Computed values

* ilmenite AgSbO3: a fit to the RPA's screening (on r²SCAN's bands) range-separation parameter 1.41 Å⁻¹
* Ti2CO (No. 194): r2SCAN atomic volume 10.1 Å³/atom
* BaSn2 (No. 186): HSE06 computed Eg^dir 0.35 eV
* Y2PtSi2 (No. 194): r2SCAN computed energy band gap 0.00 eV